First-principles data

K3Cu2AgP2 [C2/m] was studied in r2SCAN meta-GGA, where its theoretical density equals 3.56 g/cm^3, its energy relative to competing phases equals -2 meV/atom and its cohesive energy (E_coh) equals 2.92 eV per atom.
Cs2SrVI6 [P21/c] was studied in GGA-PBE, where its theoretical density equals 4.32 g/cm^3, its energy relative to competing phases equals 54 meV/atom and its cohesive energy (E_coh) equals 2.89 eV per atom.
Within GGA-PBE, Ce2Ir7 [R-3m] is found to have a volume per atom of 18.0 Å3/atom.
Experimentally, Fe2O3 (γ, spinel, Fd-3m) has a saturation moment per atom of 0.46 μB. Within HSE06+D3, Fe2O3 [C2/m] is found to have a magnetization M of 0.00 μB/atom.
GaGe2As [Pmm2] was studied in HSE06 hybrid DFT, where its calculated direct band gap equals 0.84 eV.
Ta9H7 [Imm2] was studied in r2SCAN meta-GGA, where its magnetization M equals 0.00 μB/atom.
Li5NiO4 [Aea2] was studied in r2SCAN meta-GGA, where its magnetization M equals 0.00 μB/atom.
Within r2SCAN+rVV10, CsRb2Bi [Fm-3m] is found to have a magnetization M of 0.00 μB/atom.
Within r2SCAN+rVV10, LiAg2Te [Cmcm] is found to have a magnetization M of 0.00 μB/atom.
NaPd6Pb [Fm-3m] was studied in GGA-PBE, where its formation energy per atom equals -0.16 eV per atom.
Within r2SCAN+rVV10, Th7Te12 [P-6] is found to have a volume per atom of 31.1 Å3/atom.
Cs2TlF5 [P4/mmm] was studied in r2SCAN meta-GGA, where its volume per atom equals 24.4 Å3/atom.